Calculated properties

Formula  Symmetry  Case  Functional  Remark  Result
InGa2AlO6  R-3  -  SevenNet-l3i5 (machine-learned potential)  -  B0 164 GPa
Ga2MnV3C2  P3m1  -  PBEsol  -  B0 190 GPa
In5N3P2  R3m  (11-20)-oriented surface, 7.5 Å film  optPBE-vdW  -  calculated Eg^dir 0.569 eV
ordered MgS0.5Te0.5  I-42d  neutral tellurium-on-sulfur antisite (TeS), 32-atom cell  HSE06  -  calculated max. energy gap near EF 3.174 eV; calculated energy gap between occupied and unoccupied states 3.174 eV
Zn3Cd2Se2Te3  Cm  (010)-oriented surface, 8.6 Å film  r²SCAN  -  electron affinity 3.65 eV
AlRhRuTi  F-43m  (110)-oriented surface, 10.6 Å film  WC  -  work function φ 4.54 eV
HfZrCu6  Pmm2  neutral Zr vacancy, 32-atom cell  HSE06  -  electronic density of states near the Fermi level (within about 0.4 eV) 0.391 states/eV per atom
Pd5ScTe  P4/mmm  chlorine dopant on a tellurium site (ClTe), 1 in 4  r²SCAN  -  energy of substitution 0.99 eV
YPd2Ga  Pnma  (110) surface, 7.6 Å film  WC  -  work function φ 3.99 eV
NbZr3N4  R-3m  (11-20)-oriented surface, 8.0 Å film  HSE06  -  electronic density of states near the Fermi level (within about 0.2 eV) 0.405 states/eV per atom
CoAs2O6  P-31m  (11-20)-oriented surface, 4.8 Å film  PBEsol  not the ground state  calculated band gap 0.24 eV
Heusler Ni2MgSb  -  (110)-oriented surface, 10.8 Å film  r²SCAN  -  surface energy σ 0.84 J/m^2
MgCd5S6  P3m1  neutral Cd vacancy (site 5 of 5), 48-atom cell, from the pure elements  PBEsol  -  E_form 4.20 eV
Ni2VTa5  P-4m2  -  r²SCAN  -  D_calc 14.23 g/cc; ⟨dNN⟩ 2.564 angstrom; unit cell dimension a 5.035 angstrom; cell parameter along the c axis 4.941 angstrom; mean nearest-neighbour (NN) distance of tantalum for a coordination number of 14 2.908 angstrom; mean nearest-neighbour (NN) distance of vanadium for a coordination number of 14 2.906 angstrom
ordered In0.75Ga0.25P  Pmm2  -  r²SCAN  -  unit cell dimension a 4.088 angstrom; cell length b 8.196 angstrom; cell parameter along the c axis 5.793 angstrom
In2Au3Pd4  C2/m  -  HSE06  -  E_f -0.49 eV atom⁻¹
SnY2C  P63/mmc  (10-10)-oriented surface, 15.5 Å film  r²SCAN  -  work function φ 3.14 eV
BeCN2  I-42d  (110)-oriented surface, 13.6 Å film  HSEsol  -  calculated band gap 5.66 eV
Al4CO4  Cmc21  -  rSCAN  -  calculated band gap 4.33 eV
SnPb3Te4  Cmmm  neutral tellurium vacancy (VTe) (next to 5 Pb and 1 Sn), 32-atom cell  BLYP  -  calculated max. energy gap near EF 0.302 eV; calculated energy gap between occupied and unoccupied states 0.302 eV
CoSr3C3PN2  Pm  -  PBEsol  -  mean atomic volume 18.6 Å³/atom
Sc5PtPd2  Fmmm  -  r2SCAN+SOC  -  electronic density of states near the Fermi level (within about 0.4 eV) 1.011 states/eV per atom
In5N2As2Sb  Cm  neutral indium vacancy (VIn) (site 1 of 5), 30-atom cell, from the pure elements  LDA  doubtful: it includes the strain energy of another functional's geometry  E_form 2.79 eV
CoMgGe  P4/nmm  (100)-oriented surface, 5.8 Å film  PBEsol  -  surface energy σ 1.51 J/m^2
SnCd2SiAs4  I-42m  -  PBEsol  -  electronic density of states near the Fermi level (within about 0.4 eV) 0.155 states/eV per atom
Eu2O2S  P-3m1  (11-20)-oriented surface, 3.8 Å film  PBEsol+SOC  -  work function φ 4.39 eV
GeSb2Te4  R3m  freestanding sheet, 1 layer  r2SCAN+rVV10  -  calculated Eg^dir 0.619 eV
Ni7Ge  P-6m2  -  PBEsol  -  net spin magnetization integrated over the cell 4.943 Bohr magnetons; max. atomic spin moment ms 0.563 Bohr magnetons
wurtzite MgSe  -  antimony dopant on a magnesium site (SbMg), 1 in 24  r2SCAN+D3(BJ)  doubtful: it includes the strain energy of another functional's geometry  energy of substitution 4.45 eV
B3AlNAsP2  Pm  -  MGGAC  -  hole eff. mass (directional harmonic avg.) 0.309 m₀
BC8 Si  -  (110)-oriented surface, 4.7 Å film, hydrogen-capped  PBEsol  -  distance between the slab's top and bottom atomic planes, not counting H 4.577 angstrom; minimum interatomic distance excluding H atoms 2.320 angstrom
Y2Ni2Te  P-6m2  (11-20) surface, 8.0 Å film  r²SCAN  -  ⟨dNN⟩ 2.611 angstrom; separation of the film's two opposite outermost atomic planes 6.593 angstrom; shortest interatomic distance 2.242 angstrom